Formula  Symmetry  Case  Functional  Remark  Phonon frequency (below which 50% of the heat is carried) [THz]  Phonon mean free path (below which 50% of the heat is carried) [nm]
zinc-blende ZnSe  F-43m  B on Se's site, charge -1, 2 unpaired electrons, no free-carrier scattering, 1e20 defects/cm³, 300 K, relaxation-time approximation  PBEsol (partly with r²SCAN force constants) + T-matrix and Boltzmann transport  the same calculation in r2SCAN missed its lab check on dopants that give free carriers; the defect's scattering is probably a little low; leaves out scattering by the defect's spin or reorientation; from a small supercell, whose images affect the defect strongly  1.1  180